First-principles data

formula  case  method  remark  result
Zn4 cluster on Ag(111)  lowest flat-lying form  r2SCAN+rVV10  -  shortest Zn-Zn distance in the cluster 2.59 Å; shortest interatomic distance to Ag in the surface 2.63 Å; Bader net charge on the supported cluster (positive = electron-deficient) 0.49 e; net spin magnetisation of the cluster by Hirshfeld partitioning 0.0 μ_B; adhesion energy of the cluster to the support, without cluster relaxation energy (positive = attractive) 4.62 eV
6-atom Zn cluster on bare distorted cubic TaN(100)  lowest flat-lying form  GGA-PBEsol  a soft, vacancy-free slab, unlike the real crystal  shortest Zn-Zn distance in the cluster 2.50 Å; shortest interatomic distance to N in the surface 2.12 Å; Bader net charge on the supported cluster (positive = electron-deficient) -0.26 e; net spin magnetisation of the cluster by Hirshfeld partitioning 0.0 μ_B; adhesion energy of the cluster to the support, without cluster relaxation energy (positive = attractive) 5.76 eV
supported 6-atom Zn cluster on hydroxylated m-HfO₂(1̄11) bearing 2.3 terminal and 2.3 bridging OH groups per square nanometre  lowest flat-lying form  r2SCAN+rVV10  the flat form may be barely stable, or a saddle; the flat form isn't level  shortest Zn-Zn distance in the cluster 2.43 Å; shortest interatomic distance to O in the surface 1.99 Å; Bader net charge on the supported cluster (positive = electron-deficient) 0.41 e; net spin magnetisation of the cluster by Hirshfeld partitioning 0.0 μ_B; adhesion energy of the cluster to the support, without cluster relaxation energy (positive = attractive) 2.92 eV
Zn_2 on clean NiAl(110)  lowest flat-lying form  r2SCAN+rVV10  -  shortest Zn-Zn distance in the cluster 2.69 Å; shortest interatomic distance to Ni in the surface 2.36 Å; Bader net charge on the supported cluster (positive = electron-deficient) 0.06 e; net spin magnetisation of the cluster by Hirshfeld partitioning 0.0 μ_B; adhesion energy of the cluster to the support, without cluster relaxation energy (positive = attractive) 3.03 eV
Zn_2 on clean TiC(100)  lowest flat-lying form  r2SCAN+rVV10  -  shortest Zn-Zn distance in the cluster 2.34 Å; shortest interatomic distance to C in the surface 1.97 Å; Bader net charge on the supported cluster (positive = electron-deficient) 0.57 e; net spin magnetisation of the cluster by Hirshfeld partitioning 0.0 μ_B; adhesion energy of the cluster to the support, without cluster relaxation energy (positive = attractive) 2.13 eV